Computed values

crystal; space group; theory; atomic volume [Å³ per atom]
MgRhPuO6; P-31c; r²SCAN; 11.6
PuPd6Au; P4/mmm; r²SCAN; 16.4
CsNiNp2S4; Cmcm; r²SCAN; 24.9
C13H9ClF5N; Pc; r2SCAN+rVV10; 10.9
CuMg2InS4; I-42m; r²SCAN; 21.9
CoCu14Ga; Amm2; r²SCAN; 11.6
Cd2MnNbO6; C2/m; r2SCAN+U; 11.7
La2Pt2Ag3; C2/m; r²SCAN; 22.2
CrSnO4; P21/c; r2SCAN+U; 10.8
rock salt radium sulphide; -; r2SCAN+rVV10; 35.7
LaAu4; I4/mmm; r²SCAN; 21.8
Li4Tm3ScSe8; R-3m; r²SCAN; 22.0
K4MgU3O12; Im-3m; r²SCAN; 15.2
W6MoCr; Cmmm; r²SCAN; 15.4
Sc2Ni4AlGe3; P-4m2; r²SCAN; 14.7
Ca2CeN2; R-3m; r2SCAN+rVV10; 20.4